ωB97M-V//ωB97X-D3(BJ) run on splitting of NH(g) into atomic nitrogen and atomic hydrogen (remark: not checked against measurements) finished: BDE at 0 K = 3.46 eV
ωB97M-V//ωB97X-D3(BJ) run on gas-phase dissociation AlF3(NHMe2) → AlF3 + HNMe2 (remark: not checked against measurements) finished: BDE at 0 K = 1.92 eV
B2GP-PLYP-D3(BJ)//ωB97X-D3(BJ) run on gas-phase dissociation InH3(NCMe) → InH3 + MeCN, NCMe: acetonitrile (remark: not checked against measurements) finished: BDE at 0 K = 0.57 eV
B2GP-PLYP-D3(BJ)//ωB97X-D3(BJ) run on vapor-phase elimination of atomic Cl from MoCl5(AsH3) to give MoCl4(AsH3) (remark: not checked against measurements) finished: BDE at 0 K = 1.99 eV
CCSD(T)//ωB97X-D3(BJ) run on loss of OH from CO(OH)2 to give HOCO in the gas phase, parent molecule: carbonic acid (remark: not checked against measurements) finished: BDE at 0 K = 4.77 eV
ωB97M-V//ωB97X-D3(BJ) run on gas-phase dissociation 4-NCC6H4NH2 → C7H4N (SMILES N#Cc1cc[c]cc1) + NH2, parent molecule: 4-aminobenzonitrile (remark: not checked against measurements) finished: BDE at 0 K = 4.59 eV
ωB97M-V//ωB97X-D3(BJ) run on vapor-phase elimination of atomic F from TiF(NH3) to give Ti(NH3) (remark: not checked against measurements; a ground state's spin is unsure) finished: BDE at 0 K = 5.99 eV
r2SCAN-D4//ωB97X-D3(BJ) run on the gas-phase dissociation AlOF2 → AlOF + F (remark: not checked against measurements) finished: BDE at 0 K = 5.02 eV
PBE0-D3(BJ)//ωB97X-D3(BJ) run on vapor-phase elimination of atomic Br from TiOBr to give TiO (remark: not checked against measurements) finished: BDE at 0 K = 3.93 eV
ωB97M-V//ωB97X-D3(BJ) run on gas-phase dissociation ZnEt2(py) → ZnEt(py) + C2H5, py: pyridine (remark: not checked against measurements) finished: BDE at 0 K = 2.76 eV
B2GP-PLYP-D3(BJ)//ωB97X-D3(BJ) run on loss of N2 from Mo(CO)4(N2) to give Mo(CO)4 in the gas phase (remark: not checked against measurements) finished: BDE at 0 K = 0.90 eV
PBE0-D3(BJ)//ωB97X-D3(BJ) run on gas-phase dissociation TiCl2(NEtMe) → TiCl(NEtMe) + Cl (remark: not checked against measurements) finished: BDE at 0 K = 4.81 eV
ωB97M-V//ωB97X-D3(BJ) run on the gas-phase dissociation OEt → C2H5 + O, parent molecule: ethoxyl radical (remark: not checked against measurements; a structure keeps a stray imaginary mode) finished: BDE at 0 K = 4.03 eV
r2SCAN-D4//ωB97X-D3(BJ) run on gas-phase dissociation Ta(NEt2)2 → Ta(NEt2) + NEt2 (remark: not checked against measurements) finished: BDE at 0 K = 3.86 eV
r2SCAN-D4//ωB97X-D3(BJ) run on gas-phase dissociation SiMe(NHMe) → Si(NHMe) + CH3 (remark: not checked against measurements) finished: BDE at 0 K = 2.86 eV
ωB97M-V//ωB97X-D3(BJ) run on gas-phase dissociation Ge(allyl)Cl3 → GeCl3 + allyl (remark: not checked against measurements) finished: BDE at 0 K = 2.66 eV
CCSD(T)//ωB97X-D3(BJ) run on gas-phase dissociation Zr(NEtMe) → Zr + NEtMe (remark: not checked against measurements; a ground state's spin is unsure; an atom's spin-orbit lowering may be too small) finished: BDE at 0 K = 3.61 eV
r2SCAN-D4//ωB97X-D3(BJ) run on vapor-phase elimination of atomic F from GeF3Cl to give GeF2Cl (remark: not checked against measurements) finished: BDE at 0 K = 5.12 eV
B2GP-PLYP-D3(BJ)//ωB97X-D3(BJ) run on vapor-phase elimination of atomic Br from GaBr3(C2H4) to give GaBr2(C2H4) (remark: not checked against measurements) finished: BDE at 0 K = 3.54 eV
CCSD(T)//ωB97X-D3(BJ) run on vapor-phase elimination of atomic Cl from InF2Cl to give InF2 (remark: not checked against measurements) finished: BDE at 0 K = 3.62 eV
ωB97M-V//ωB97X-D3(BJ) run on gas-phase dissociation ZnMe(OCH2CF3) → ZnMe + OCH2CF3 (remark: not checked against measurements) finished: BDE at 0 K = 3.99 eV
CCSD(T)//ωB97X-D3(BJ) run on gas-phase dissociation SiEtF2 → SiEtF + F (remark: not checked against measurements) finished: BDE at 0 K = 5.19 eV
ωB97M-V//ωB97X-D3(BJ) run on gas-phase dissociation HfCp(NH2) → HfCp + NH2 (remark: not checked against measurements; spin-contaminated) finished: BDE at 0 K = 4.52 eV
PBE0-D3(BJ)//ωB97X-D3(BJ) run on gas-phase dissociation SiCl2(OMe2) → SiCl2 + Me2O (remark: not checked against measurements) finished: BDE at 0 K = 0.66 eV